| formula | space group | theory | net magnetic moment μ [μB/atom] |
|---|---|---|---|
| Ti4TaNb2 | P-1 | DFT-r2SCAN | 0.00 |
| MgNiRh4Al2 | P4/mmm | DFT-r2SCAN | 0.28 |
| PbMgNiO₄ | Imma, #74 | r²SCAN+U | 0.00 |
| A15 Nb₃Ge | - | DFT-r2SCAN | 0.13 |
| Hf₂MnPt | P4/mmm, #123 | DFT-r2SCAN | 0.00 |
| Mn₃AlC₂ | P6₃/mmc, #194 | DFT-r2SCAN | 0.00 |
| KCuPuSeS₂ | P2₁/m, #11 | r²SCAN+rVV10 | 0.69 |
| RaYCuCoO₅ | P4/nmm, #129 | r²SCAN+U | 0.00 |